Task: estimate the HISS result for a missing Al atom (v(Al)) in theta-alumina (on Al bonded to 4 O at 1.77 Å on average, magnetization 3 μB per cell at charge +2 and 2 μB per cell at charge +1) (remark: the same atoms are lower as another defect; the spin is unsure).
Answer: generalized coordinate change ΔQ, charge states +2/+1 1.96 amu^½ Å and maximum atomic displacement between charge states +2 and +1 0.20 Å

Q: What does r2SCAN with half a core hole give for an O atom (neighbours Ga at 1.83 Å (which has 4 O), In at 2.12 Å (6 O), In at 2.18 Å (6 O)) in a-In-Ga-O (cation ratio In:Ga = 2:1) (defect-free, melt-quenched sample 1, broadened by 1 eV, energy scale aligned to the experimental peak of ZnO) (remark: not checked against measurements; a learned potential made the glass)?
A: The oxygen K-edge photoabsorption cross section at peak 1 of 3 is 0.83 Mb, the σ_peak (O K-edge, 2nd of 3 peaks) is 1.13 Mb and the O K-edge XAS peak height (absolute cross section, 3rd of 3 peaks) is 0.92 Mb.

Q: What does rev-vdW-DF2//r2SCAN+rVV10 give for the ligand transfer F* + SiBr4 → Br* + SiFBr3, which hands Br to a top Li atom (originally bonded to 5 F) on LiF (100) surface (1.18 nm² surface cell) (remark: r2SCAN+rVV10 missed its lab check on barriers; the saddle may be that of another motion)?
A: The activation energy Ea, referenced to the adsorbed state is 0.93 eV, the energy of the TS referenced to the separated reactants is 0.59 eV, the reverse barrier height referenced to the adsorbed products is 1.04 eV and the effective activation energy Ea,eff (largest uphill climb from any state to a later one, desorption included) is 0.93 eV.

Q: What does DFT-HSE06 give for an N dangling bond back-bonded to two Si with H added, near the interface of Si₃N₄ with the polar faces of Al₀.₂₅Ga₀.₇₅N (4.6 Å into amorphous Si₃N₄ from interface 2 (N face, (000-1), of Al₀.₂₅Ga₀.₇₅N)) (remark: one site in one model; a lower structure may be missing; not checked against measurements)?
A: The binding energy of H relative to an interstitial H 5.7 Å into the amorphous Si₃N₄, EF at the Al₀.₂₅Ga₀.₇₅N midgap (positive = bound) is 1.75 eV.

Task: estimate the r2SCAN + transition-state theory result for amorphous indium gallium zinc oxide (In:Ga:Zn = 1:1:4 in atomic ratio) with interstitial hydrogen (number of atoms: 156, sample index: 1) (remark: a learned potential made the glass; the activation energy is too high, to judge by measurements).
Answer: log10 of the defect diffusivity in cm²/s, charge +1, 100 °C -14.9, log10 of the defect diffusivity in cm²/s, charge +1, 200 °C -12.1 and log10 of the defect diffusivity in cm²/s, charge +1, 300 °C -10.3

Task: estimate the PBEsol on HSE06 geometries result for the Si-vacancy pair (Si(Ga)–v(As)) in zinc-blende gallium arsenide (net charge +1, electron spin 1/2, roughly Cs local symmetry) (remark: this charge is never the stable one).
Answer: combined contribution of all arsenic atoms to the net spin magnetisation 0.38 electrons, combined contribution of all gallium atoms to the net spin magnetisation 0.27 electrons and combined contribution of all silicon atoms to the net spin magnetisation 0.35 electrons

Q: What does r2SCAN+rVV10 on r2SCAN geometries give for one impact of a neutral 25 eV Br atom on clean monoclinic HfO₂(-111) surface (perpendicular impact, aimed 0.80 Å laterally from an O atom lying 1.2 Å beneath the top and 1.59 Å from a Hf atom 1.2 Å beneath the top, 0 K slab) (remark: not checked against measurements; one trajectory, not a mean)?
A: The net energy change after the Br impact: relaxed slab with the Br plus whatever left it at rest, minus pristine slab plus free Br is -1.06 eV.

Q: What does DD-r2SCAN give for the Ge-vacancy pair (Ge(Si)–v(O)) in α-quartz silica (M_tot = 1 μ_B at q = +1, M_tot = 0 μ_B at q = 0, metastable state at q = +1) (remark: one charge is never the lowest (negative U); one vibration describes it poorly; such values missed their lab check)?
A: The dimensionless Huang–Rhys coupling constant S for the defect relaxing in charge state +1 from its charge 0 geometry is 46, the effective phonon energy ħΩ in charge state +1, along the +1/0 configuration coordinate is 52 meV, the dimensionless Huang–Rhys coupling constant S for the defect relaxing in charge state 0 from its charge +1 geometry is 86, the effective phonon energy ħΩ in charge state 0, along the +1/0 configuration coordinate is 38 meV and the FWHM at 0 K of the luminescence from hole capture by a centre of charge 0 is 0.56 eV.

Q: What does DD-RSH-CAM give for the Pt interstitial (Ptᵢ) in 2H-molybdenum ditelluride in P6₃/mmc, no. 194 (remark: a lower state may be missing; a further charge may be stable; this method missed its lab check)?
A: The single stable charge state of the dopant is 0.00 e.

Q: What does DFT-HSE06 give for interstitial H near the interface of SiO2 on 4H-SiC(11-20) (1.5 Å into the 4H-SiC from interface 1, bonded to 1 C + 1 Si at charge +1, bonded to 2 Si at charge -1) (remark: one site in one model; this method missed its lab check)?
A: The isotropic hyperfine coupling constant A_iso of the 29Si nucleus with the most spin density, charge state 0 is -977.8 MHz.

Q: What does HSE06 on r2SCAN geometries give for antimony-doped CdTe (F-43m) with a dopant concentration of 9.0×10²⁰ atoms/cm³ (6.25% of the tellurium replaced) (periodically arranged neutral impurities, cell dimensions from r2SCAN+rVV10 for the undoped crystal, no spin-orbit interaction) (remark: not checked against measurements; the mass is rough, as the band is strongly mixed)?
A: The Fermi velocity relative to that of the undoped band, corrected for supercell zone folding is 1.04.

Task: estimate the PBE0-D3(BJ)/SMD//B3LYP-D4 result for Si(OSiH₃)₂(OH)–CH₃ + H₃PO₄ (aqueous Si–C cleavage, low-k organosilicate cluster model) (3 extra explicit H2O, [etchant] = 1 M, direct route, no adduct) (remark: this method missed its lab check).
Answer: ΔG‡(25 °C, largest rise from reactants or any earlier minimum) 182.8 kJ/mol and log₁₀(k_TST/s⁻¹) per bond (25 °C, [etchant] = 1 M) -19.2

Task: estimate the rev-vdW-DF2 result for an ordered monolayer of the phosphonic acid C4H11O3P (R-PO(OH)2 → RPO3H* + ½ H2, R = butyl) on clean niobium (110) surface (1-molecule cell, 4.34 molecules/nm²) (remark: not checked against measurements).
Answer: ΔE_rxn per molecule (vs uncoated surface + gas, negative if favourable) -3.34 eV, area-normalized reaction energy with respect to the uncoated substrate and the vapor (negative values favorable) -14.5 eV/nm² and bare-substrate work function 4.68 eV

Q: What does r2SCAN ΔSCF on r2SCAN+rVV10 geometries give for a Mo atom (in F6Mo; bonded to 6 F, and to Ge of the surface) of reacted MoF6 (split into F5Mo (on Ge) and F (on Si)) on Si₀.₅Ge₀.₅(100) with Si–OH and Ge–H on every dimer, alternating sides along the dimer row (adsorbed at an areal density of 0.82/nm²) (remark: not checked against measurements; one random arrangement of the alloy; other products may be lower; functionals disagree widely; less sure for a transition metal in a compound)?
A: The Mo 3d5/2 initial-state shift vs. Mo bound to 6 F in MoF₆(g) is -3.12 eV.

Q: What does r2SCAN on r2SCAN+rVV10 geometries give for a Sn atom (in C4H13N2OSn; bonded to 2 N and O, and to 2 O of the surface) of the adsorbed product of the step O-Sn(NMe2)3* + H2O → O-Sn(NMe2)2(OH)* + HNMe2 (earlier: Sn(NMe2)4 binds at O-H and loses NMe2 as HNMe2) on hydroxyl-covered wurtzite-type ZnO(0001) bearing 5.6 bridge-bonded OH groups per square nanometer (adsorbed at an areal density of 0.92/nm²) (remark: the slab has an unscreened polarization field; the product may have lower forms)?
A: The ground-state Bader charge of Sn is 2.29 e, the Bader charge on Sn in the core-hole state, including the charge of the hole is 2.51 e and the adsorbate's uptake of Bader electrons in response to core ionisation (overstates the charge transfer) is 0.37.

Task: estimate the DFT-PBEsol result for vacancy-assisted diffusion of substitutional Y on B sites in zinc-blende boron nitride (path: the lowest for long-range travel, charge -3) (remark: not checked against measurements).
Answer: lowest eigenvalue of the saddle-point elastic dipole tensor relative to the orientation-averaged ground state (positive for lattice expansion) -23.7 eV, intermediate principal component of the activation elastic dipole, saddle point minus orientation-averaged ground state (positive if it expands the crystal) 4.8 eV and largest principal value of the saddle-point elastic dipole tensor relative to the orientationally averaged ground-state dipole tensor (positive for lattice expansion) 25.3 eV

Task: estimate the rev-vdW-DF2 result for Ru(CO)2 adsorbed on Ru(0001) precovered with 11.8 O per nm² (1.02 nm² cell) (remark: this method missed its lab check on clean surfaces; a ligand is bound by another atom than usual).
Answer: adsorption energy relative to that on the clean surface (positive = destabilized) 1.37 eV

Q: What does optB86b-vdW on r2SCAN geometries give for Re migration by the vacancy mechanism in RhSi in Pnma (on Rh's site, paired with a vacancy of Rh, axes b < a < c) (remark: the same calculation in r2SCAN missed its lab check)?
A: The activation energy for diffusion with a frozen-in vacancy concentration is 2.66 eV.

Task: estimate the r2SCAN+rVV10 result for a 3-atom Mn cluster on bare InP(110) (unreacted with the surface) (remark: this method missed its lab check; an atom lies within the surface; rests on an intact structure that is metastable against reacting with the surface; the flat form isn't level).
Answer: ΔE(upright or heaped − flat-lying) -0.02 eV

Q: What does transition-state theory with Eckart tunneling on ωB97M-V//ωB97X-D3(BJ) give for the gas-phase abstraction Mo(N(CH3)2)4 + CH3 → Mo(CH3NCH2)(N(CH3)2)3 + CH4 (remark: not checked against measurements; overstated, as the saddle lies below the reactants)?
A: The log10 of the reaction efficiency k/k_coll at 100 °C in the high-pressure limit is -6.4, the log10 of the reaction efficiency k/k_coll at 200 °C in the high-pressure limit is -6.2, the log10 of the reaction efficiency k/k_coll at 300 °C in the high-pressure limit is -6.0 and the log10 of the reaction efficiency k/k_coll at 400 °C in the high-pressure limit is -5.9.

Task: estimate the ωB97M-V/C-PCM//B3LYP-D4 result for the hydrolysis of the Si-Si bond in SiH(SiH₃)₂-SiH₃ (a cluster model of silicon) in aqueous solution (2 additional explicit water molecules, pure water, direct pathway without an adduct) (remark: this method missed its lab check; the change with temperature is unreliable).
Answer: base-10 logarithm of the per-bond Eyring rate (s⁻¹) in neat water at 80 °C -12.4 and base-10 logarithm of the per-bond Eyring rate (s⁻¹) in neat water at 160 °C -9.1

Q: What does r2SCAN+rVV10 give for polar orthorhombic (Pca21) ZrO2 with La on 6.25% of the cation sites and H on 3.12% of the anion sites (stress-free, one quasi-random Zr30La2O62H2 cell, uniform polarization reversal through the tetragonal structure)?
A: The average anion displacement relative to the cations is 0.539 Å and the effective charge of an anion over its travel is -1.90 e.

Q: What does rev-vdW-DF2 give for the band of the rock of CH3 bonded to N (mixed with the N-C stretch of CH2 bonded to C and N; rock of CH3 bonded to C; the higher in wavenumber of 2 such; one mode per cell) at the reacting site after the step N-Hf(NH2)(NEtMe)2* + NH3 → N-Hf(NH2)2(NEtMe)* + HNEtMe (earlier: Hf(NEtMe)4 binds at N-H and loses NEtMe as HNEtMe, then NH3 replaces the grafted group's NEtMe with NH2, releasing HNEtMe) on β-phase Si₃N₄ (0001) surface with areal densities of 6.0 NH₂/nm² and 6.0 NH/nm² (cell area 1.5 nm²) (remark: such values missed their lab check in r2SCAN+rVV10; the product may have lower forms)?
A: The harmonic frequency is 1203 cm⁻¹.

Task: estimate the DFT-r2SCAN result for Ag hopping between interstitial positions in AlTa₂C in P6₃/mmc, no. 194 (remark: not checked against measurements).
Answer: migration barrier within the (001) plane 0.34 eV and transition-state solution energy of Ag, highest saddle, vs. elemental bulk Ag 2.66 eV